crystal & symmetry & functional & remark & alloy formation enthalpy from the Cm parent compounds SnWMoS$_6$ and SnWMoSe$_6$ [meV/atom] \\
\hline
MoWSnSe$_5$S & Cm, No. 8 & PET-OMat-S (machine-learned potential) & doubtful: it includes the strain energy of another functional's geometry & -10.06 \\